We ran r2SCAN meta-GGA on Al4RhLaSi2 (P4/mmm) and found that its ρa(300 K) is 30 micro-ohm cm and its electrical resistivity along the c axis at 300 K is 47 micro-ohm cm. We ran DFT (PBEsol) on FePt2 (I4/mmm) and found that its ρa(300 K) is 3.9 micro-ohm cm and its electrical resistivity along the c axis at 300 K is 5.3 micro-ohm cm. When La4CaTe5 (I4/mmm) is calculated with PBEsol + SOC, the ρa(300 K) is 26 micro-ohm cm and the electrical resistivity along the c axis at 300 K is 50 micro-ohm cm. We ran r2SCAN meta-GGA on La4Pd3Ag (Pmm2) and found that its ρa(300 K) is 39 micro-ohm cm, its 300 K resistivity in the b direction is 26 micro-ohm cm and its electrical resistivity along the c axis at 300 K is 52 micro-ohm cm. When Sc4AsTe3 (Cmmm) is calculated with PBEsol + SOC, the ρa(300 K) is 53 micro-ohm cm, the 300 K resistivity in the b direction is 38 micro-ohm cm and the electrical resistivity along the c axis at 300 K is 34 micro-ohm cm. We ran r2SCAN meta-GGA on Zn2AuBaGe (I4mm) and found that its ρa(300 K) is 26 micro-ohm cm and its electrical resistivity along the c axis at 300 K is 20 micro-ohm cm. We ran PBEsol + SOC on Al3Cu2PtZr3 (P-62m) and found that its ρa(300 K) is 69 micro-ohm cm and its electrical resistivity along the c axis at 300 K is 45 micro-ohm cm. When MoRu7 (P-6m2) is calculated with r2SCAN meta-GGA, the ρa(300 K) is 14 micro-ohm cm and the electrical resistivity along the c axis at 300 K is 11 micro-ohm cm.